Computed values

HISS run on Fe2CoPt3 [P4/mmm] (remark: doubtful: it relaxed to a cell whose proportions differ from the given one's by over 8%) finished: mean density of states in a window of roughly ±0.4 eV centred on E_F = 0.276 states/eV per atom, spin polarization near E_F = -31.31 %, max. atomic spin moment m_s = 3.550 μB